compound & space group & theory & net moment [μB per atom] \\
\hline
InAlTeO$_6$ & P312 & LDA & 0.00 \\